Calculated properties

formula & space group & functional & me* [mₑ] \\
\hline
Ca₂ZnO₂Br₂ & C2/m, #12 & r2SCAN+D3(BJ)-ATM & 0.39 \\